Computed values

A (0 1 0)-oriented surface of NaNd₃MnTi₃O₁₂ (P1) was studied in DFT (r2SCAN) (remark: may be polar), where its surface energy equals 1.39 J/m². A (1 1 0)-oriented surface of neodymium gold antimonide Nd₃Au₃Sb₄ (I-43d) was studied in r2SCAN+rVV10, where its surface energy equals 1.19 J/m². Within r2SCAN+rVV10, a (0 1 0)-oriented surface of Rb₃Bi₂I₆Br₃ (P2₁/c) is found to have a surface energy of 0.20 J/m². Within DFT (r2SCAN), the (11-2) surface of Sr3La(CN2)2F5 (Cm) is found to have a surface energy of 0.68 J/m². Within r2SCAN+rVV10, a (0 1 0)-oriented surface of intermetallic HgSnBi₂ (Pmmn) is found to have a surface energy of 0.50 J/m². Within DFT (r2SCAN), a (10-11)-oriented surface of scandium zinc germanide Sc₂Zn₁₆Ge (R3m) is found to have a surface energy of 1.09 J/m². Within DFT (r2SCAN), a (3 1 2)-oriented surface of ordered In₀.₂Al₀.₈Sb (I-4) is found to have a surface energy of 0.61 J/m². A (0 0 1)-oriented surface of intermetallic Ba₃Pd₂Cu (Pnma) was studied in r2SCAN+rVV10, where its surface energy equals 0.59 J/m². Within DFT (r2SCAN), a (1 1 1)-oriented surface of intermetallic W₁₁Al₄ (P-1) is found to have a surface energy of 3.10 J/m². Within DFT (r2SCAN), the (111) surface of LaBiTe (P4/nmm) is found to have a surface energy of 0.51 J/m². A (10-13)-oriented surface of barium calcium oxide Ba₂CaO₃ (P-3m1) was studied in DFT (r2SCAN), where its surface energy equals 0.57 J/m². Within DFT (r2SCAN), a (11-20)-oriented surface of intermetallic Zr₆CuBi₂ (P-62m) is found to have a surface energy of 1.45 J/m².